Task: estimate the r²SCAN result for Y2Ag6O2Br7Cl (P4mm).
Answer: volume per atom 23 Å³ per atom